{"formula": "low-density a-InGaZnO₄ (ρ = 5.24 g/cm³)", "case": "O atom (neighbours Zn at 1.89 Å (which has 3 O), In at 2.11 Å (5 O), In at 2.17 Å (5 O); 2.7 Å from the defect) at an O vacancy (charge 0; the missing O was bonded to 2 Ga and 1 Zn; nearest metals Ga at 1.4 Å, Ga at 1.6 Å, Zn at 2.2 Å, Ga at 3.3 Å and In at 3.3 Å)", "xc": "r2SCAN", "remark": "not checked against measurements; a learned potential made the glass; with the core hole its sign may differ", "initial-state O 1s binding-energy shift (relative to its element's mean in the defect-free film) [eV]": 0.04, "initial-state O 1s binding-energy shift (relative to the same atom without the defect) [eV]": 0.37}